DFT results

Calculations on trigonal Na2Al2O(BO3)2 (space group P312) with r2SCAN yield a calculated density of 2.52 g/cc, an energy above the convex hull of competing phases of 12 meV atom⁻¹ and a crystal binding energy relative to isolated atoms of 5.97 eV/atom. In the lab, Na2Al2O(BO3)2 (trigonal, P-31c) shows a density of 2.532 g/cm³ (powder, calculated from X-ray cell, X-ray Rietveld refinement).

With r2SCAN+rVV10, we obtain for hexagonal KPbLaF6 (space group P-6) a calculated density of 6.04 g/cc, an energy above the convex hull of competing phases of -6 meV atom⁻¹ and a crystal binding energy relative to isolated atoms of 5.09 eV/atom.

With r2SCAN, we obtain for tetragonal HfTaC2 (space group P4/mmm) a calculated density of 13.59 g/cc, an energy above the convex hull of competing phases of 27 meV atom⁻¹, a crystal binding energy relative to isolated atoms of 8.29 eV/atom and an electronic density of states at the Fermi level N(EF) of 0.26 per eV per atom. As measured, Ta0.5Hf0.5C (alloy, rock salt, Fm-3m) has a density of 13.6 g/cm³ (X-ray diffraction).

With r2SCAN+rVV10, we obtain for tetragonal CaBeSiO4 (space group I-4) a calculated density of 2.95 g/cc and a crystal binding energy relative to isolated atoms of 6.40 eV/atom.